With HSE06 hybrid DFT, we obtain for a defect pair of fluorine substituting for oxygen and a fluorine interstitial defect in monoclinic zirconia (P21/c) (charge -1, spin 1/2, on the O site with 3 Zr at a mean 2.09 Å, about C1 symmetry, nucleus: Zr with 7 O at 2.05 to 2.21 Å, 4.08 Å from the atom with the most spin) (remark: hardly checked against measurements for such a metal; much of the isotropic part may be the PAW potential's error; the isotropic part is numerically unsure by about 3 MHz; the orbital term is left out, and may be large; the isotropic part lacks core polarization) an isotropic component of the ⁹¹Zr hyperfine tensor of -6.14 MHz.